First-principles data

Formula	Symmetry	Theory	Remark	Energy of mixing ΔE_mix (reference states: InAuS3 and GaAuS3, both in space group Cc) [meV atom⁻¹]
InGaAu2S6	P1	DFT-PBE	doubtful: it includes the strain energy of another functional's geometry	-1.213